First-principles data

1. RuSe2 [P63/mmc]: PET-OMAD-S (machine-learned potential) (remark: doubtful: it includes the strain energy of another functional's geometry) energy relative to the pyrite structure 336.6 meV/atom